According to GLLB-SC, ordered Sn0.2Ge0.1Si0.7 (space group Cm) ((010)-plane biaxial strain: -1%) (remark: doubtful) has an effective mass of electrons of 0.27 mₑ. At the PBEsol level, ZnHfF6 (space group Fm-3m) shows an effective mass of electrons of 0.58 mₑ. At the PBEsol+D3(BJ) level, SiBr4 (space group P21/c) (at 1 GPa) shows an effective mass of electrons of 1.01 mₑ. According to PBEsol, SnGeSeTe (space group R3m) (strained +3.38% in shear between [0001] and [1-100]) (remark: doubtful: the gap is so narrow that the bands may be inverted) has an effective mass of electrons of 0.17 mₑ. According to WC, ZnSiN2 (space group P3m1) has an effective mass of electrons of 0.21 mₑ. According to PBEsol, PbCdTe2 (space group P3m1) has an effective mass of electrons of 0.30 mₑ. At the PBE level, Mg2Zn3S4Se (space group R3m) ((0001)-plane biaxial strain: +3%) shows an effective mass of electrons of 0.18 mₑ. At the PBEsol level, Cd2MnTe3 (space group Cm) (+1% uniaxial strain along [010]) shows an effective mass of electrons of 0.14 mₑ. According to LDA, TiSi4C5 (space group R3m) (at 2 GPa) has an effective mass of electrons of 1.08 mₑ. According to PBEsol, HfTiSiGeO8 (space group Imm2) has an effective mass of electrons of 0.59 mₑ. At the PBEsol level, Ba3ZrTi2O9 (space group P4/mmm) shows an effective mass of electrons of 0.63 mₑ. According to rVV10, AlIn2GaO6 (space group P-6m2) has an effective mass of electrons of 0.21 mₑ.